Cs6RbKHg4P4 (Cm), on the lattice of Cs6RbKAu4P4; r2SCAN; density of states within about 0.4 eV of the Fermi level 0.327 states/eV per atom